Calculated properties

MgCr2O5 [Cmcm], on the lattice of MgV2O5; r2SCAN; mean distance to the nearest neighbour: 1.796 Å; mean distance from the Cr site to its first shell of neighbours: 1.643 Å
Y2S [P4/nmm, tetragonal], keeping the Sc2S lattice; r2SCAN; mean distance to the nearest neighbour: 2.613 Å; mean distance from the Y site to its first shell of neighbours: 2.612 Å
HgCd4SeTe4 [R3m], +1.5% biaxial strain in the (0001) plane, other dimensions held; r2SCAN; mean distance to the nearest neighbour: 2.810 Å; shortest distance from Te to its first shell of neighbours: 2.851 Å; longest distance from Te to its first shell of neighbours: 2.862 Å
ZnBaOSe [Cmcm, orthorhombic], keeping the BaZnOS lattice; r2SCAN; mean distance to the nearest neighbour: 2.287 Å; mean distance from the Se site to its 2 nearest neighbours: 2.375 Å
Cu2AgPd3 [P-3m1, trigonal], +1.2% shear deformation between [11-20] and [0001]; r2SCAN; mean distance to the nearest neighbour: 2.624 Å; shortest distance from Cu to its first shell of neighbours: 2.596 Å; longest distance from Cu to its first shell of neighbours: 2.754 Å
ZnPtAgSc [F-43m, cubic], keeping the ScRhPtZn lattice; r2SCAN; mean distance to the nearest neighbour: 2.702 Å; mean distance from the Ag site to its 8 nearest neighbours: 2.702 Å
In3TlH4Se4 [P1, triclinic], keeping the TlIn3H4S4 lattice; r2SCAN+D3(BJ); mean distance to the nearest neighbour: 1.984 Å; mean distance from the Se site to its first shell of neighbours: 2.649 Å
AlGa2BP4 [R3m, rhombohedral], -2.25% biaxial strain parallel to (11-20), zero out-of-plane strain; r2SCAN; mean distance to the nearest neighbour: 2.175 Å; shortest distance from Ga to its first shell of neighbours: 2.270 Å; longest distance from Ga to its first shell of neighbours: 2.303 Å